{"formula": "MgCuIn2", "sg": "P4mm", "xc": "r²SCAN", "Cu 3d orbital occupancy per atom": 9.8, "normalized first moment of the occupied Cu 3d projected density of states about EF [eV]": -3.29, "In 5s orbital occupancy per atom": 1.3, "normalized first moment of the occupied In 5s projected density of states about EF [eV]": -5.13, "In 5p orbital occupancy per atom": 2.2, "normalized first moment of the occupied In 5p projected density of states about EF [eV]": -3.51}
{"formula": "ScZr3N", "sg": "P2_1/c", "xc": "r²SCAN", "Sc 3d orbital occupancy per atom": 1.7, "normalized first moment of the occupied Sc 3d projected density of states about EF [eV]": -0.85, "Zr 4d orbital occupancy per atom": 2.9, "normalized first moment of the occupied Zr 4d projected density of states about EF [eV]": -1.58, "N 2p orbital occupancy per atom": 4.1, "normalized first moment of the occupied N 2p projected density of states about EF [eV]": -4.74}
{"formula": "Na2YScO4", "sg": "P2/m", "xc": "r²SCAN", "Y 4d orbital occupancy per atom": 1.3, "occupied Y 4d band center relative to the valence band maximum [eV]": -1.94, "Sc 3d orbital occupancy per atom": 1.2, "occupied Sc 3d band center relative to the valence band maximum [eV]": -1.80, "O 2p orbital occupancy per atom": 5.1, "occupied O 2p band center relative to the valence band maximum [eV]": -1.31}
{"formula": "Pb6CdTeO10", "sg": "C222_1", "xc": "r²SCAN", "Te 5s orbital occupancy per atom": 0.7, "occupied Te 5s band center relative to the valence band maximum [eV]": -9.59, "Te 5p orbital occupancy per atom": 1.3, "occupied Te 5p band center relative to the valence band maximum [eV]": -5.15, "O 2p orbital occupancy per atom": 5.0, "occupied O 2p band center relative to the valence band maximum [eV]": -2.33}
{"formula": "Li4FeSbPo2O12", "sg": "P1", "xc": "r²SCAN", "Po 6p orbital occupancy per atom": 1.4, "occupied Po 6p band center relative to the valence band maximum [eV]": -5.46, "O 2p orbital occupancy per atom": 5.0, "occupied O 2p band center relative to the valence band maximum [eV]": -2.74}
{"formula": "Zr2ON2", "sg": "P1", "xc": "r²SCAN", "Zr 4d orbital occupancy per atom": 1.9, "occupied Zr 4d band center relative to the valence band maximum [eV]": -3.17, "O 2p orbital occupancy per atom": 4.9, "occupied O 2p band center relative to the valence band maximum [eV]": -3.90, "N 2p orbital occupancy per atom": 4.2, "occupied N 2p band center relative to the valence band maximum [eV]": -2.07}
{"formula": "γ-bismuth stannate", "xc": "r²SCAN", "Sn 5p orbital occupancy per atom": 0.9, "occupied Sn 5p band center relative to the valence band maximum [eV]": -3.83, "O 2p orbital occupancy per atom": 5.0, "occupied O 2p band center relative to the valence band maximum [eV]": -2.38}
{"formula": "La5Au4Zn", "sg": "P4/mmm", "xc": "r²SCAN", "La 5d orbital occupancy per atom": 2.3, "normalized first moment of the occupied La 5d projected density of states about EF [eV]": -2.19, "La 4f orbital occupancy per atom": 0.2, "normalized first moment of the occupied La 4f projected density of states about EF [eV]": -1.83, "Au 5d orbital occupancy per atom": 9.6, "normalized first moment of the occupied Au 5d projected density of states about EF [eV]": -4.84}
{"formula": "TlAgZrF6", "sg": "P312", "xc": "r²SCAN", "Zr 4d orbital occupancy per atom": 1.5, "occupied Zr 4d band center relative to the valence band maximum [eV]": -4.69, "F 2p orbital occupancy per atom": 5.6, "occupied F 2p band center relative to the valence band maximum [eV]": -3.67}
{"formula": "CsTi(SO4)2", "sg": "P-1", "xc": "r2SCAN+U", "Cs 5p orbital occupancy per atom": 6.0, "occupied Cs 5p band center relative to the valence band maximum [eV]": -7.56, "Ti 3d orbital occupancy per atom": 2.1, "occupied Ti 3d band center relative to the valence band maximum [eV]": -3.36, "S 3p orbital occupancy per atom": 1.2, "occupied S 3p band center relative to the valence band maximum [eV]": -8.32}
{"formula": "CsBiMgI6", "sg": "P312", "xc": "r2SCAN+rVV10", "Cs 5p orbital occupancy per atom": 6.0, "occupied Cs 5p band center relative to the valence band maximum [eV]": -7.27, "Bi 6s orbital occupancy per atom": 2.0, "occupied Bi 6s band center relative to the valence band maximum [eV]": -9.85, "Bi 6p orbital occupancy per atom": 2.3, "I 5p orbital occupancy per atom": 5.5}
{"formula": "Sr2LaRuO6", "sg": "P2_1/c", "xc": "r²SCAN", "La 5d orbital occupancy per atom": 1.3, "occupied La 5d band center relative to the valence band maximum [eV]": -2.82, "La 4f orbital occupancy per atom": 0.3, "occupied La 4f band center relative to the valence band maximum [eV]": -1.82, "Ru 4d orbital occupancy per atom": 5.5, "occupied Ru 4d band center relative to the valence band maximum [eV]": -3.98}
{"formula": "Ce3Pa2PuN6", "sg": "C2/m", "xc": "r²SCAN", "Ce 5d orbital occupancy per atom": 1.8, "normalized first moment of the occupied Ce 5d projected density of states about EF [eV]": -2.46, "Ce 4f orbital occupancy per atom": 1.0, "normalized first moment of the occupied Ce 4f projected density of states about EF [eV]": -0.69, "Pa 6d orbital occupancy per atom": 2.0, "normalized first moment of the occupied Pa 6d projected density of states about EF [eV]": -3.60}
{"formula": "La3O2Se2", "sg": "C2/m", "xc": "r²SCAN", "La 5d orbital occupancy per atom": 1.5, "normalized first moment of the occupied La 5d projected density of states about EF [eV]": -4.40, "La 4f orbital occupancy per atom": 0.2, "normalized first moment of the occupied La 4f projected density of states about EF [eV]": -3.94, "O 2p orbital occupancy per atom": 4.7, "normalized first moment of the occupied O 2p projected density of states about EF [eV]": -5.25}
{"formula": "Na2MnV2Se6", "sg": "C2/m", "xc": "r²SCAN", "Mn 3d orbital occupancy per atom": 5.3, "normalized first moment of the occupied Mn 3d projected density of states about EF [eV]": -3.69, "V 3d orbital occupancy per atom": 3.7, "normalized first moment of the occupied V 3d projected density of states about EF [eV]": -1.80, "Se 4p orbital occupancy per atom": 4.7, "normalized first moment of the occupied Se 4p projected density of states about EF [eV]": -3.01}
{"formula": "Ba2ScTaSe6", "sg": "R-3m", "xc": "r2SCAN+rVV10", "Ba 5p orbital occupancy per atom": 6.0, "normalized first moment of the occupied Ba 5p projected density of states about EF [eV]": -13.55, "Sc 3d orbital occupancy per atom": 1.8, "Ta 5d orbital occupancy per atom": 3.6, "Se 4p orbital occupancy per atom": 4.9, "normalized first moment of the occupied Se 4p projected density of states about EF [eV]": -2.61}